Simulation summary

Formula & Symmetry & Case & Theory & Volume [Å³ per atom] \\
\hline
SrHfO3 & Cmcm & - & PBEsol & 13.5 \\
cubic PdNb3 & Pm-3n & - & PBEsol & 16.9 \\
cubic ordered Zn0.75Cd0.25S & P-43m & - & PBEsol & 20.5 \\
trigonal Zr2HfS2Se4 & P3m1 & (0001) plane strained biaxially by -0.75% & r2SCAN+D3(BJ) & 24.2 \\
tetragonal CaRb2Cl2I2 & I4/mmm & - & MACE-MPA-0 (machine-learned potential) & 39.5 \\
Ta3Mo5 & Fmmm & - & PBEsol & 16.1 \\
tetragonal Ti2YGe2 & I4/mmm & - & mBEEF & 19.0 \\
orthorhombic GaTiSi & Cmcm & (001) plane strained biaxially by +2.4% & HSE06 & 15.4 \\